Simulation summary

When Ge in hcp Ru at the symmetric tilt grain boundary with boundary plane (11-24) and rotation axis [1-100] (most favorable interstitial site, 1 solute per 0.65 nm² of boundary) is calculated with r²SCAN (remark: this method missed its lab check), the segregation energy from substitutional solution in bulk ruthenium (negative when the solute is bound) is -0.45 eV.